DFT results

V_O at the 180° (010) domain wall in orthorhombic Pca2_1 Hf₀.₅Zr₀.₅O₂, tetragonal pattern maintained, in-register polar layers, cation planes alternating along the c axis, defect charge +1, position (0.25, 0.75, 0.25) in nonpolar parent coordinates, O site with CN = 3, DW area per defect 53 Å² by LDA on r2SCAN+rVV10 geometries (remark: not checked against measurements; uncorrected for its images' field, which can attract the wall) -> magnitude of ΔE between the domains on either side of the wall 0.025 eV
substitutional La on the Hf site with a paired O vacancy at the 180° domain boundary on the (010) plane in polar Pca2₁ Hf₀.₅Zr₀.₅O₂, with the tetragonal pattern reversed and the polar layers in register, which is locally Pbca, cations ordered in planes that alternate along c, charge +1, defect at (0, 0, 0) and (-0.25, -0.25, 0.25) of the non-polar parent's cell, 3-fold O site, one defect per 53 Å² of wall by LDA on r2SCAN+rVV10 geometries (remark: not checked against measurements; uncorrected for its images' field, which can attract the wall; the defect changes its form as the wall passes) -> magnitude of ΔE between the domains on either side of the wall 0.001 eV
V_O at the 180° (100) domain wall in orthorhombic Pca2_1 HfO₂, same tetragonal distortion in both domains, no polar-layer offset, q = 0, defect at nonpolar parent coordinates (0.25, 0.25, 0.25), 4-coordinate O site, 51 Å² of DW per defect by HSE06 on r2SCAN+rVV10 geometries (remark: not checked against measurements) -> magnitude of ΔE between the domains on either side of the wall 0.004 eV
substitutional Al on the Hf site with a paired O vacancy at the 180° domain boundary on the (010) plane in polar Pca2₁ Hf₀.₅Zr₀.₅O₂, with the tetragonal pattern reversed and the polar layers in register, which is locally Pbca, cations ordered in planes that alternate along c, charge +1, defect at (0, 0, 0) and (-0.25, -0.25, -0.25) of the non-polar parent's cell, 3-fold O site, one defect per 53 Å² of wall by HSE06 on r2SCAN+rVV10 geometries (remark: not checked against measurements; the defect partly reverses its neighbours; the defect changes its form as the wall passes; the defect's form is only metastable; uncorrected for its images' field, which can attract the wall) -> magnitude of ΔE between the domains on either side of the wall 0.221 eV
La_Hf point defect in Pca21-HfO₂, located at the 90° domain wall (head-to-tail configuration, wall plane (011)), twin domains related by (a,c,b), b and c interchanged, defect charge -1, site (0.5, 0.5, 0) of the nonpolar parent cell, 74 Å² of wall per defect by r2SCAN on r2SCAN+rVV10 geometries (remark: not checked against measurements; the two domains differ here, though by symmetry they shouldn't; the periodic cell distorts the wall's potential step; uncorrected for its images' field, which can attract the wall) -> magnitude of ΔE between the domains on either side of the wall 0.071 eV
substitutional Al on the Hf site with a paired O vacancy at the 180° domain boundary on the (010) plane in polar Pca2₁ HfO₂, tetragonal mode flipped at the wall with zero polar-layer shift (local Pbca stacking), total defect charge +1, sites (0, 0, 0) and (-0.25, -0.25, -0.25) of the nonpolar prototype cell, 3-fold O site, areal pair density 1/(53 Å²) by PBEsol on r2SCAN+rVV10 geometries (remark: not checked against measurements; the defect partly reverses its neighbours; the defect changes its form as the wall passes; uncorrected for its images' field, which can attract the wall) -> magnitude of ΔE between the domains on either side of the wall 0.180 eV
substitutional Y on the Hf site with a paired O vacancy at the 180° domain boundary on the (100) plane in polar Pca2₁ Hf₀.₅Zr₀.₅O₂, DW with tetragonal motif retained and polar layers lined up, [001] layered cation order, net defect charge +1 e, frac. coords (0, 0, 0) and (0.25, -0.25, 0.25) in the nonpolar parent, O site (CN 3), 51 Å² of DW per defect by r2SCAN+rVV10 (remark: not checked against measurements; the defect changes its form as the wall passes; uncorrected for its images' field, which can attract the wall) -> magnitude of ΔE between the domains on either side of the wall 0.136 eV